We ran r2SCAN+rVV10 on AuK5O2Po in P4/mmm and found that its average volume per atom is 29.7 Å³ per atom.
When Ag15Sr2Zn2 in R-3m is calculated with r²SCAN, the average volume per atom is 19.9 Å³ per atom.
When NiSr2Zn2 in C2/m is calculated with r²SCAN, the average volume per atom is 25.8 Å³ per atom.
When Mo3S4Se4W in P-6m2 is calculated with r2SCAN+rVV10, the average volume per atom is 19.3 Å³ per atom.
We ran r²SCAN on F6PbTe in P2_1/c and found that its average volume per atom is 15.3 Å³ per atom.
We ran r2SCAN+rVV10 on Br4CsCuSr in P2_1/m and found that its average volume per atom is 32.0 Å³ per atom.
When Rb3MnH6 in Fm-3m is calculated with r²SCAN, the average volume per atom is 16.4 Å³ per atom.
We ran r2SCAN+rVV10 on Ba2SiTe2Se2 in P21/m and found that its average volume per atom is 33.2 Å³ per atom.
When Pt2Sc4Sn in P6_3/mmc is calculated with r²SCAN, the average volume per atom is 20.2 Å³ per atom.
When AgNSc2Ti in P4/mmm is calculated with r²SCAN, the average volume per atom is 16.2 Å³ per atom.
We ran r²SCAN on Ba2F6Pt in Cmce and found that its average volume per atom is 18.4 Å³ per atom.
When F4LiO2Tc in P-42_1m is calculated with r2SCAN+rVV10, the average volume per atom is 11.6 Å³ per atom.
When AuLa2Rh2 in P4/mbm is calculated with r²SCAN, the average volume per atom is 22.3 Å³ per atom.
When Mg4RuY5 in P4/mmm is calculated with r²SCAN, the average volume per atom is 25.9 Å³ per atom.
We ran r²SCAN on O8PuRb3Y3 in R-3m and found that its average volume per atom is 18.4 Å³ per atom.
We ran r2SCAN+rVV10 on Br5Fr4Rb in Immm and found that its average volume per atom is 48.0 Å³ per atom.
When CuGe4O12Yb2 in P-1 is calculated with r²SCAN, the average volume per atom is 12.9 Å³ per atom.
We ran r2SCAN+U+rVV10 on Br4GaInMn in P2_1/m and found that its average volume per atom is 31.6 Å³ per atom.
When ScZrAgIn in F-43m is calculated with r²SCAN, the average volume per atom is 21.3 Å³ per atom.
We ran r²SCAN on Al2La2Zn15 in R-3m and found that its average volume per atom is 16.4 Å³ per atom.
We ran r²SCAN on Zr2Pd9Ge in P4/mmm and found that its average volume per atom is 15.6 Å³ per atom.
When As3Ba2La4N2 in I4/mmm is calculated with r2SCAN+rVV10, the average volume per atom is 28.0 Å³ per atom.
We ran r²SCAN on CmBN2 in R-3c and found that its average volume per atom is 11.9 Å³ per atom.
We ran r²SCAN on Pt8Rh2Sb in C2/m and found that its average volume per atom is 15.5 Å³ per atom.
We ran r²SCAN on Pd5Sn2 in Cccm and found that its average volume per atom is 16.8 Å³ per atom.
We ran r2SCAN+rVV10 on KSrPrBr6 in P-31c and found that its average volume per atom is 38.3 Å³ per atom.
When KLuP2O7 (potassium lutetium pyrophosphate) in P2_1/c is calculated with r²SCAN, the average volume per atom is 15.2 Å³ per atom.
When TiMnB in P-62m is calculated with r²SCAN, the average volume per atom is 10.8 Å³ per atom.
We ran r2SCAN+rVV10 on I3LiSn in Cmc2_1 and found that its average volume per atom is 38.5 Å³ per atom.
When AgCl6Li2Na3 in C2/m is calculated with r²SCAN, the average volume per atom is 20.3 Å³ per atom.
We ran r²SCAN on AuIn8Sn2 in C2/m and found that its average volume per atom is 26.5 Å³ per atom.
We ran r²SCAN on Au3Ge2 in P-1 and found that its average volume per atom is 19.0 Å³ per atom.